Computed values

regular Hf–O bond near the interface between amorphous In2O3 and amorphous HfO2 on top of it (2.0 Å into the amorphous HfO2 from interface 1, total charge 0, reaction: Hf-O + H2O → Hf-OH + H-O) was studied in r²SCAN + transition-state theory with a kT/h prefactor (remark: one path at one site in one model; the bonds that change differ from those named; may include a change elsewhere in the stack; not checked against measurements), where its log10(k_f/s⁻¹) with zero-point energy correction at 125 °C equals -3.9, its log10(k_f/s⁻¹) with zero-point energy correction at 400 °C equals 3.2, its log10(k_rev/s⁻¹) with zero-point energy correction at 125 °C equals -4.4 and its log10(k_rev/s⁻¹) with zero-point energy correction at 400 °C equals 2.9. Within HISS + one-dimensional multiphonon theory with HSE06 coupling, nickel substituting for gallium (NiGa) in zinc-blende GaAs (net spin 2 μB at charge -1 and 1 μB at charge -2) (remark: other routes probably dominate; such values missed their lab check badly, and real capture can be far faster) is found to have an electron capture cross section by direct multiphonon emission at room temperature for the defect in charge state -1 of 1.5e-20 cm². Within r²SCAN+rVV10, the reaction Si-O + H2O → Si-OH + H-O of one molecule with one Si-O bond in amorphous organosilicate dielectric (SiCOH) with a CH2 bridge fraction of 0.25 (model composition Si32C16O48H32) (at one 1.63 Å bond picked as typical, with the attacked Si bonded to 4 O, and the leaving O to 2 Si at an angle of 144° to the bond) (remark: barely checked against measurements; the glass is a bond-switching model; probably about 0.2 eV too low, to judge by coupled cluster on molecules) is found to have a transition state energy E_TS (referenced to the free gas and pristine glass) of 1.45 eV and a ΔE‡ relative to the molecule's lowest minimum beside the bond of 1.88 eV. The reaction C6H11O* + H2 → C6H12O + H* at a full inhibitor layer of 3-hexyne (bound by hexyne + H* → C6H11*; 2.8 per nm²) on Cu native-oxide surrogate, Cu2O(100) with 5.6 bridging OH per square nanometer (1.43 nm² cell) was studied in r²SCAN+rVV10 (remark: an unconfirmed saddle), where its Bader net atomic charge of the reacting O at the saddle point equals -1.19 e. Within r²SCAN with semicore states, a Zn atom (bonded to 5 O at 1.98 to 2.17 Å) in amorphous In-Zn-O with In:Zn = 5:1 (defect-free, quenched sample 2) (remark: such values missed their lab check; a learned potential made the glass) is found to have a ⁶⁷Zn quadrupole coupling C_Q (eQV_zz/h) of -9.9 MHz. the gas-phase ion-pair dissociation e⁻ + RhOCl → RhO⁺ + Cl⁻ + e⁻ was studied in ωB97M-V//ωB97X-D3(BJ) (remark: not checked against measurements), where its 0 K thermochemical threshold energy equals 8.23 eV. Within optB88-vdW//rev-vdW-DF2, Pt(111) slab with a SiF adsorbate layer (1.29 nm² cell) (remark: the surface itself rearranges; may be far too high, as forms that rebuild the surface were set aside) is found to have a mean formation energy per adsorbate at 7.8 per nm², referenced to HF(g), SiH4(g) and H2(g) of -3.05 eV. Within PBEsol on HSE06+D3(BJ) geometries, an O dangling bond (backed by two Hf) (charge -1; 1.2 Å into the amorphous HfO2 from the interface; nearest its centre are O at 0.0 Å, Hf at 1.9 Å and Hf at 2.0 Å) in a stack of amorphous HfO2/monolayer WS2 stack (remark: atoms' shifts narrowly missed their lab check; one small model of the interface) is found to have a change in initial-state S 2p binding energy caused by the defect at one atom 3.1 Å from its centre of -0.22 eV, a change in initial-state O 1s binding energy caused by the defect at one atom 3.2 Å from its centre of -0.21 eV, a change in initial-state O 1s binding energy caused by the defect at one atom 3.3 Å from its centre of -0.26 eV, a change in initial-state S 2p binding energy caused by the defect at one atom 3.3 Å from its centre of -0.11 eV, a change in initial-state S 2p binding energy caused by the defect at one atom 3.4 Å from its centre of -0.12 eV and a change in initial-state O 1s binding energy caused by the defect at one atom 3.4 Å from its centre of -0.03 eV.